Simulation summary

| compound | system | theory | remark | E_b(F) referenced to F interstitial 5.7 Å inside a-HfO2, bound > 0, E_F = E_V of a-In3GaZn2O8 [eV] |
|---|---|---|---|---|
| O vacancy with added F near the amorphous HfO2/amorphous In3GaZn2O8 interface | 0.0 Å deep in a-HfO2, measured from interface 2 | DFT (r2SCAN) | one site in one model; includes a wider rearrangement of the stack; a lower structure may be missing; not checked against measurements | 1.29 |